Calculated properties

Zr diffusion in the Cu bulk / PBEsol (remark: the same calculation in r2SCAN missed its lab check) / Zr_Cu–V_Cu pair migration barrier 0.71 eV